| Formula | Symmetry | System | Method | Remark | Theoretical band gap [eV] | experimental value |
|---|---|---|---|---|---|---|
| MgPb2TeO6 | P4/mmm | P4/mmm order with 33% unlike pairs | HSE06@PBE | - | 1.17 | - |
| SrPbZr2O6 | Pmm2 | -1.6% biaxial strain in the (010) plane | HSE06 | - | 4.71 | - |
| orthorhombic Cd2 Mg1 O4 Zn1 | Amm2 | - | HSE06+D3(BJ) | - | 1.91 | - |
| monoclinic In1 Sb1 Te3 | Cm | under an applied pressure of 1 GPa | r²SCAN | doubtful: the k-points may have missed a band edge, or a crossing of bands | 0.18 | - |
| La3In4Ge | I4/mcm | - | PBEsol | - | 0.00 | - |
| cubic Bi1 Hf1 K1 O6 Ti1 | F-43m | - | PBEsol | - | 1.21 | - |
| InGaO3 | Pnma | - | HSE06 | - | 3.40 | InGaO3 (β-Ga2O3 type, C2/m): band gap 3.3 eV (approximate) |
| LuPdIn | P-62m | -2% biaxial strain in the (0001) plane | PBE | - | 0.00 | - |